According to r2SCAN+rVV10, the reaction O-Zr(NEtMe)3* + O3 → O-Zr(NEtMe)2(NMeCHMe-OOOH)* (oxidant's insertion; following O-H* + Zr(NEtMe)4 → O-Zr(NEtMe)3* + HNEtMe; the grafted Zr is bonded to one O and one OH of the surface) on SiO2(101) surface (α-cristobalite) bearing 4.9 OH/nm² as single silanols (surface cell area 1.63 nm²) (remark: not checked against measurements; a higher saddle may lie on the way; a spin crossing wasn't calculated; one determinant describes ozone poorly) has a transition-state energy (relative to the separated reactants) of -1.23 eV and a reverse barrier (from an intermediate) of 1.41 eV.
At the rev-vdW-DF2 on r2SCAN+rVV10 geometries level, the reaction As-Se + HCl → As-Cl + H-Se of one molecule with one As-Se bond in amorphous phase of As2Se3 (3-bond average, typical sites) (remark: barely checked against measurements; a learned potential made the glass; probably about 0.2 eV too low, to judge by coupled cluster on molecules; many such bonds gave no path; at some sites it includes a lasting rearrangement of the glass; at some sites a higher saddle may lie on the way) shows a transition-state energy (relative to the free gas and the empty glass) of 0.78 eV.
At the PBE0-D3(BJ) on r2SCAN+rVV10 geometries level, the reaction Si-O + CH3OH → Si-OCH3 + H-O of one molecule with one Si-O bond in amorphous silicon oxycarbide with 9% C and no H (modelled as Si42C10O64) (at one 1.68 Å bond picked for a low product, with the attacked Si bonded to 3 O and 1 C, and the leaving O to 2 Si at an angle of 125° to the bond) (remark: barely checked against measurements; the glass is a bond-switching model; probably about 0.2 eV too low, to judge by coupled cluster on molecules) shows a transition-state energy (relative to the free gas and the empty glass) of -0.32 eV and an activation barrier (from the molecule's lowest state beside the bond) of 0.24 eV.
According to rev-vdW-DF2 on r2SCAN+rVV10 geometries, the reaction Ge-Ge + CH3OH → Ge-OCH3 + H-Ge of one molecule with one Ge-Ge bond in amorphous phase of GeSe (lowest value found among bonds of this type) (remark: barely checked against measurements; a learned potential made the glass; probably about 0.2 eV too low, to judge by coupled cluster on molecules; a higher saddle may lie on the way) has a transition-state energy (relative to the free gas and the empty glass) of 1.27 eV.